Computed values

| Formula | Space group | Case | Theory | Remark | Result |
|---|---|---|---|---|---|
| Ni6BBi2 | Fm-3m | -0.5% [110] uniaxial strain | DFT-r2SCAN | - | density of states within about 0.2 eV of the Fermi level 0.786 states/eV per atom; energy relative to the unstrained cell 0.028 meV/atom; uniaxial stress, positive in tension -0.245 GPa |
| RhNiAgIn3 | Amm2 | - | DFT-PBEsol | - | density of states within about 0.2 eV of the Fermi level 0.429 states/eV per atom |
| CaNiSi2 | P63/mmc | +1% [0001] uniaxial strain | mTASK | - | density of states within about 0.2 eV of the Fermi level 0.254 states/eV per atom |
| FeMn3Pd3 | Cm | - | DFT-HSE06 | not the ground state | density of states within about 0.2 eV of the Fermi level 0.311 states/eV per atom; spin polarisation near the Fermi level -28.98 %; largest spin moment on one atom 4.327 μB |
| Ir4Zn3In3 | P2/m | - | rMS-RPBEl | doubtful: the cell isn't fully relaxed | density of states within about 0.2 eV of the Fermi level 0.415 states/eV per atom |
| FeAu8 | I4/mmm | - | rMS-RPBEl | - | density of states within about 0.2 eV of the Fermi level 0.482 states/eV per atom; spin polarisation near the Fermi level -42.47 %; largest spin moment on one atom 3.220 μB |
| Zr2PdNiCu2In2 | P-4m2 | - | HISS | - | density of states within about 0.2 eV of the Fermi level 0.269 states/eV per atom |
| Nb2MoGe2Si4 | C2 | at 6 GPa | DFT-r2SCAN | - | density of states within about 0.2 eV of the Fermi level 0.310 states/eV per atom |